{"compound": "Bi-substituted GaN (P63mc, N-site dopant fraction 6.25%, dopant concentration 2.7×10²¹ cm⁻³)", "system": "periodic dopants in charge state q = 0, undoped lattice parameters from r2SCAN, w/o SOC", "method": "LAK on r2SCAN geometries", "remark": "not checked against measurements; the doped cell is a semimetal", "calculated mean energy of the second-lowest impurity band in the gap above the valence band edge [eV]": 1.44, "calculated lowest energy of the second-lowest impurity band in the forbidden gap, measured from the valence-band maximum [eV]": 1.10, "calculated upper edge of the second-lowest in-gap impurity band relative to the VBM [eV]": 2.79, "electron occupancy of the next-to-lowest impurity band in the gap [%]": 100, "share on Bi of the second-lowest impurity band in the gap [%]": 35, "share on Bi's neighbours of the second-lowest impurity band in the gap [%]": 22}
{"compound": "GaN (P63mc) with Sb on 2.78% of the N sites (1.2×10²¹ cm⁻³)", "system": "periodic array of neutral dopants, at the undoped r2SCAN lattice, no spin-orbit coupling", "method": "TASK on r2SCAN geometries", "remark": "not checked against measurements", "calculated mean energy of the second-lowest impurity band in the gap above the valence band edge [eV]": 1.16, "calculated lowest energy of the second-lowest impurity band in the forbidden gap, measured from the valence-band maximum [eV]": 1.02, "calculated upper edge of the second-lowest in-gap impurity band relative to the VBM [eV]": 1.36, "electron occupancy of the next-to-lowest impurity band in the gap [%]": 100, "share on Sb of the second-lowest impurity band in the gap [%]": 37, "share on Sb's neighbours of the second-lowest impurity band in the gap [%]": 17}